Calculated properties

Formula & Symmetry & Theory & k²_max (thickness-shear mode) [%] & Maximum effective transverse piezoelectric coefficient e$_{31}$,f [C/m²] & Maximum piezoelectric energy-harvesting FOM (e$_{31}$,f)²/(ε_0ε_r) [GPa] \\
\hline
Ca3Ga3TaSi2O14 & P321 & r2SCAN & 6.0 & 1.41 & 10.9 \\